Simulation summary

According to harmonic transition-state theory on r2SCAN+rVV10//rev-vdW-DF2, the surface reaction WCl5(ads) + SiI3(ads) → WCl4(ads) + SiClI3(ads) on Si-terminated tetragonal WSi2(112) (remark: the same calculation in rev-vdW-DF2 missed its lab check on barriers; a much lower path may exist; a reactant or product has no intact minimum; further bonds break past the saddle) has a log10 of the forward reaction rate per site in s⁻¹ at unit coverages and 200 °C of -2.3, a log10 of the forward reaction rate per site in s⁻¹ at unit coverages and 300 °C of 0.3 and a log10 of the forward reaction rate per site in s⁻¹ at unit coverages and 400 °C of 2.2.
At the r2SCAN level, the Σ11 (77-1)/(-5-57)[1-10] asymmetric tilt grain boundary in rock-salt TiN shows a largest interstitial site radius, taken to the nearest atomic centre rather than the atom's surface of 2.20 angstrom.
According to r2SCAN+rVV10, the reaction AlEt3 → AlEt2* + Et* (AlEt3 = triethylaluminium) at a full inhibitor layer of aniline (bound by aniline → C6H6N* + ½ H2; 2.0 per nm²) on clean W(110) (1.48 nm² of surface per supercell) has an interatomic distance between the reacting aluminum and carbon atoms at the transition state of 2.13 angstrom, an interatomic distance between the reacting aluminum and tungsten atoms at the transition state of 3.30 angstrom and an interatomic distance between the reacting carbon and tungsten atoms at the transition state of 2.51 angstrom.
At the r2SCAN with a full core hole level, an O atom (neighbours Ga at 1.87 Å (which has 4 O), In at 2.06 Å (4 O), Zn at 2.14 Å (4 O); 2.46 Å from the defect) at an O vacancy (charge +2; the missing O was bonded to 2 Ga and 1 Zn; nearest metals Zn at 1.7 Å, Ga at 2.6 Å, Ga at 2.8 Å, Ga at 3.6 Å and Ga at 3.7 Å) in low-density a-InGaZnO4 model with ρ = 5.24 g·cm⁻³ (remark: such values missed their lab check; a learned potential made the glass; includes a lasting rearrangement of the glass) shows an O K-edge XANES onset shift (same atom, with defect minus without) of -0.01 eV and a shift of the intensity-weighted mean energy of the O K-edge absorption vs. the same atom with the defect absent of -0.55 eV.